Calculated properties

When the KBr2(010) surface (C2/m, monoclinic) (4.9 Å film) is calculated with vdW-DF-cx, the conduction band minimum below the vacuum level is 3.8 eV.

We ran r2SCAN+rVV10 on the cadmium(II) telluride(001) surface (Pbca, orthorhombic) (8.0 Å film) and found that its conduction band minimum below the vacuum level is 3.7 eV. Experiment gives CdTe (zinc blende, F-43m) an electron affinity of 4.28 eV (300 K).

When the tetragonal rutile tin(IV) oxide(101) surface (5.3 Å film) is calculated with HSE12, the conduction band minimum below the vacuum level is 5.9 eV. In the lab, SnO2 (P42/mnm) shows an electron affinity of 4.8 eV.

When the KZnP(11-20) surface (P63/mmc, hexagonal) (8.1 Å film) is calculated with rVV10, the conduction band minimum below the vacuum level is 2.8 eV.

We ran HISS on the ordered InP0.4As0.6(100) surface (C2, monoclinic) (9.5 Å film) and found that its conduction band minimum below the vacuum level is 3.5 eV.

When a freestanding sheet of Mo4S5Se2Te (Pm, monoclinic) (1 layer) is calculated with r2SCAN+D3(BJ) (remark: doubtful), the conduction band minimum below the vacuum level is 3.9 eV.

When the (010) surface of potassium hexafluoroarsenate(V) (C2/m, monoclinic) (11.5 Å film) is calculated with r2SCAN+D4+SOC, the conduction band minimum below the vacuum level is 3.2 eV.

We ran HISS on the ordered Mg0.2Cd0.8Se(100) surface (I-4, tetragonal) (14.4 Å film) and found that its conduction band minimum below the vacuum level is 4.6 eV.

We ran optPBE-vdW on the SrMg3SnN4(010) surface (Cm, monoclinic) (3.4 Å film) and found that its conduction band minimum below the vacuum level is 3.3 eV.

When the (110) surface of FrK2As (Fm-3m) (5.9 Å film) is calculated with r2SCAN+D4, the conduction band minimum below the vacuum level is 1.7 eV.

When the CdSbO2Cl(110) surface (P21/m, monoclinic) (13.2 Å film) is calculated with r2SCAN, the conduction band minimum below the vacuum level is 3.6 eV.

We ran HSE12+SOC on the (100) surface of Cs2PdS2 (Cmc21) (7.4 Å film) and found that its conduction band minimum below the vacuum level is 1.2 eV.